Computed values

O-deficient orthorhombic Pca2_1 Hf0.5Zr0.5O2 with uncompensated vacancies on 1.56% of the O sites, (111) film, +2% epitaxial strain, one Hf16Zr16O63 SQS supercell / r2SCAN+rVV10 / mean Bader charge of Hf 2.73 e / mean Bader charge of Zr 2.62 e / mean Bader charge of O -1.36 e
4H-SiC, Si_{C}-C_{i} complex, 4H, q = 0, C1 defect symmetry / HSE06 at r2SCAN's lattice / bond length C-C (at the defect) 1.477 Å
the gas-phase dissociation GaMe2(NH3) → GaMe2 + NH3 / PBE0-D3(BJ)//ωB97X-D3(BJ) (remark: not checked against measurements) / bond dissociation energy at 0 K 0.56 eV
the reaction CH2C* → CH2* + C* on Si-terminated NiSi2(111) / rev-vdW-DF2 (remark: not checked against measurements) / reaction energy (each species adsorbed separately) 1.46 eV
gas-phase reaction SiCl3OCH3 → SiHCl3 + HCHO / transition-state theory on PBE0-D3(BJ) with Lindemann falloff (remark: the same calculation in ωB97M-V missed its lab check on main-group rates) / log10 of the rate constant in s⁻¹ (300 °C, in 100 Pa of N2) -17.2
reaction of H2O with SiCl(OH)3 in water to give HCl and Si(OH)4, purely implicit solvation in pure water, undissociated molecules at 1 M / r2SCAN-D4/SMD//B3LYP-D4 (remark: checked against only a few measurements) / Gibbs energy of reaction at 25 °C -9.4 kJ/mol
AlEt2Cl adsorbed on α-cristobalite SiO2(101) with 4.9 single silanols per nm², coverage 0.61 per nm², intact / r2SCAN+rVV10 (remark: this method missed its lab check; counts from the monomer, though the vapour can be largely dimers) / adsorption energy (negative if bound) -1.56 eV
beta-Ga2O3, Au_{Ga}, net charge +2, at the Ga lattice position having 6 O atoms 1.94 to 2.07 Å away / DFT-r2SCAN / Bader charge of O (mean over 6 atoms 2.0 Å from the defect's centre) -1.07 e / Bader charge of Ga (mean over 2 atoms 3.1 Å from the defect's centre) 2.00 e / Bader charge of Ga (mean over 2 atoms 3.2 Å from the defect's centre) 1.99 e / Bader charge of O (one atom 3.4 Å from the defect's centre) -1.29 e / Bader charge of Ga (mean over 4 atoms 3.4 Å from the defect's centre) 1.92 e
the aqueous equilibrium [Ni(H2O)6]²⁺ + S2O3²⁻ ⇌ [Ni(S2O3)(H2O)5] + H2O, ligand, in any protonation state: thiosulfate / ωB97M-V/C-PCM//B3LYP-D4 with no outer waters (remark: the same calculation in ωB97M-V/SMD missed its lab check) / log10 of the binding constant at 25 °C 15.0
an extra Bi atom in fluorosilicate glass (SiOF) with 7% F, mean over cells' lowest sites / HSE06 on r2SCAN geometries (remark: not checked against measurements; the glass is a bond-switching model) / transition level above valence band (+3/+2) 0.78 eV / transition level above valence band (+2/+1) 2.44 eV / transition level above valence band (+1/0) 4.03 eV / transition level above valence band (0/-1) 6.66 eV
intermediate in the gas-phase ligand metathesis BBr3 + BH3 → BHBr2 + BH2Br, singlet spin state, old bonds retained alongside the new / PW6B95-D3(BJ)//ωB97X-D3(BJ) (remark: not checked against measurements) / enthalpy at 298 K relative to the separated reactants -60.3 kJ/mol
gas-phase dissociative ionization e⁻ + RhCp(C2H4)2 → RhCp(C2H4) + C2H4⁺ + 2 e⁻ / r2SCAN-D4//ωB97X-D3(BJ) (remark: not checked against measurements) / thermochemical threshold energy at 0 K 12.00 eV
*CH2C → *CHC + *H on C54-TiSi2(111) (Si-terminated) / rev-vdW-DF2 (remark: this method missed its lab check) / activation barrier from the adsorbed reactant 1.06 eV
an adatom of Cu on free-standing monolayer 2H-WSe2 / r2SCAN+rVV10 with spin–orbit coupling (remark: such values missed their lab check) / transition level above valence band (+1/0) 0.66 eV / transition level below conduction band (+1/0) 0.76 eV / transition level relative to the vacuum level (+1/0) -4.43 eV / transition level above valence band (0/-1) 1.66 eV / transition level below conduction band (0/-1) -0.25 eV / transition level relative to the vacuum level (0/-1) -3.43 eV
brookite TiO2:Te (2 Te_Ti in 8 f.u.), one quasi-random cell, stress-free, space group Pc / r2SCAN+rVV10 (remark: not checked against measurements; the brookite cell's phonons weren't tested) / shortest lattice constant 5.389 Å / middle lattice constant 5.493 Å / longest lattice constant 9.522 Å / volume per formula unit 35.23 Å³ / largest displacement from an ideal site 0.48 Å
Al2O3 (R-3c), corundum phase, (0001) biaxial tension, equal in-plane strains, relaxed along the plane normal / DFT-r2SCAN / strain energy (at 0.8% biaxial strain) 2.0 meV/atom / strain energy (at 2% biaxial strain) 12.4 meV/atom / strain energy (at 4% biaxial strain) 47.9 meV/atom / strain energy (at 6% biaxial strain) 103.7 meV/atom / strain energy (at 8% biaxial strain) 177.5 meV/atom / strain energy (at 10% biaxial strain) 266.8 meV/atom
LaSi2 (I41/amd), Cl_{i} / RPBE (remark: not checked against measurements) / formation energy relative to that of Cl's most stable site (extreme La-rich limit, where a native defect costs no energy) 1.35 eV / formation energy relative to that of Cl's most stable site (extreme Si-rich limit, where a native defect costs no energy) 1.32 eV / formation energy relative to that of Cl's most stable site (chemical potentials midway between their two extremes) 0.79 eV
Y-doped wurtzite Al0.67Sc0.33N with Y on 2.08% of cation sites, σ = 0, single SQS configuration, Al31Sc16YN48 / DFT-HSE06 / longitudinal sound speed along c at open circuit 8.69 km/s
CH2NC(CH3)NCH* → CHNC(CH3)NCH* + H* on Al/Co-terminated CoAl(110) / rev-vdW-DF2 / C-H distance in the transition state (breaking bond) 1.61 Å / magnitude of the transition state's imaginary frequency (rigid slab) 714 cm-1 / net Bader charge on the adsorbate in the transition state -1.72 e / zero-point correction to the forward barrier -0.15 eV
slab model of the orthorhombic Pca21 HfO2 (111) surface (free-standing, 8 cation layers), polar c axis, bare surfaces / r2SCAN+rVV10 (remark: not checked against measurements; includes the effect of the field from its faces' net charge) / excess energy per surface area (mean of both faces, relative to the crystal) 1.881 J/m² / energy relative to the bulk monoclinic (P21/c) phase 374.4 meV per cation
Mo (110), bare, reaction SiPh(OMe)3 → SiPh(OMe)2* + OMe* (SiPh(OMe)3 = trimethoxy(phenyl)silane), supercell area 1.12 nm², p_gas = 10 Pa / transition-state theory on rev-vdW-DF2//r2SCAN+rVV10 (remark: this method missed its lab check on sticking probabilities; crowded by its periodic images) / Arrhenius activation energy of the reaction from the adsorbed state (250 °C) 0.41 eV / log10 of the rate constant of the reaction from the adsorbed state in s⁻¹ (250 °C) 8.2 / log10 of the reverse rate constant in s⁻¹ (250 °C) 3.0 / log10 of the forward rate per site in s⁻¹, ignoring the reverse reaction (250 °C) 4.2
gaseous Ru(acac), name: (acetylacetonato)ruthenium / binary-encounter-Bethe (BEB) theory on Hartree-Fock orbitals with an ωB97M-V threshold (remark: not checked against measurements; Hartree-Fock's electronic state may differ from DFT's; a ground state's spin is unsure) / peak total electron-impact ionization cross section 20.9 Å² / electron energy at the peak of the ionization cross section 79 eV
C-doped (10-12)[1-210] symmetric tilt GB in hcp Ru, most energetically favourable site, 1 impurity atom per 0.69 nm² / DFT-r2SCAN / shortest C-Ru distance from the solute 1.99 Å / Bader charge of the C solute -0.86 e / Voronoi volume of the C solute 9.1 Å³
SiH2Cl2 adsorbed on Sc/Si-terminated ScSi(010) (axes c < a < b) / rev-vdW-DF2 (remark: some starts fell apart, so it may be short-lived) / zero-point energy change on adsorption -0.03 eV / net Bader charge on the adsorbate -1.30 e / work function change on adsorption (one adsorbate per 1.16 nm²) 1.12 eV / highest harmonic wavenumber of the adsorbate 2113 cm-1
bare NiAl(110), Si atom (bonded to H and N, and to 2 Ni of the surface) of intact adsorbed SiH3(NMe2), coverage 1.08 per nm² / r2SCAN ΔSCF on r2SCAN+rVV10 geometries (remark: not checked against measurements) / core-level Si 2p3/2 binding-energy shift (relative to Si bonded to 3 H and N in gaseous SiH3(NMe2), after adding the adsorbate-free surface's work function) -1.19 eV / initial-state part of the Si 2p3/2 shift (relative to Si bonded to 3 H and N in gaseous SiH3(NMe2), after adding the adsorbate-free surface's work function) 2.00 eV / final-state (screening) part of the Si 2p3/2 shift (relative to Si bonded to 3 H and N in gaseous SiH3(NMe2), after adding the adsorbate-free surface's work function) -3.19 eV
ZnInGaO4 (R3m), Re_{Ga} / r2SCAN with HSE06 band edges (remark: spin-orbit coupling matters here, and is left out; less sure for a partly filled d or f shell; the host's gap may be too narrow) / transition level above valence band (+2/+1) 2.26 eV / transition level below conduction band (+2/+1) 0.77 eV / transition level above valence band (+1/0) 2.78 eV / transition level below conduction band (+1/0) 0.24 eV
the gas-phase dissociative electron attachment e⁻ + IrOF2 → IrF2 + O⁻ / ωB97M-V//ωB97X-D3(BJ) (remark: not checked against measurements; unsure, as CCSD(T) disagrees; includes a large, rough spin-orbit shift) / thermochemical threshold energy at 0 K 2.38 eV
Al5W (P6322), jump of one host Al atom into a neighboring Al vacancy, migration path starting at Al on 2d and ending at Al on 6g, path vector 0a + -0.33b + 0.25c, length 2.74 Å / DFT-PBEsol (remark: not checked against measurements) / energy barrier 0.98 eV / energy barrier of the reverse jump 0.58 eV
gas-phase dissociative electron attachment e⁻ + Ta(O)Me3 → Ta(O)Me2⁻ + CH3 / B2GP-PLYP-D3(BJ)//ωB97X-D3(BJ) (remark: not checked against measurements) / thermochemical threshold energy at 0 K 2.42 eV
W (110), bare, reaction [C5H7O2]* + MoF6 → F* + [C5H7O2]MoF5* at a full inhibitor layer of acetylacetone (enol) (bound by Hacac → C5H7O2* + ½ H2; 2.7 per nm²), lateral cell area: 1.48 nm² / optB88-vdW//r2SCAN+rVV10 (remark: not checked against measurements; from a constrained structure, not a true saddle; its electronic state is in doubt; the adsorbed precursor is ionized, so this holds only at about one per cell) / activation barrier (from the adsorbed state) 1.21 eV
amorphous Ga-Zn oxide (Ga:Zn = 5:1), O atom (bonded to 3 Ga; 2.34 Å from the defect) at interstitial H (charge -1; as a hydroxyl; nearest metals Ga at 2.3 Å, Ga at 2.4 Å, Ga at 2.4 Å, Ga at 2.9 Å and Ga at 3.0 Å) / HSE06 on r2SCAN geometries (remark: such values missed their lab check; a learned potential made the glass; metals trap two of the electrons, and in HSE06 such forms are almost never as stable as charge +1) / quadrupole coupling C_Q of ¹⁷O 5.78 MHz
β-ZrF4 (100) facet, ligand transfer F* + SiCl(CH3)3 → Cl* + SiF(CH3)3, which hands Cl to a top Zr atom (originally bonded to 6 F), lateral cell area of 1.54 nm² / r2SCAN+rVV10 / Bader charge of the reacting Zr atom at the transition state 2.85 e / Bader charge of the reacting F atom at the transition state -0.77 e / Bader charge of the reacting Si atom at the transition state 2.88 e / Bader charge of the reacting Cl atom at the transition state -0.63 e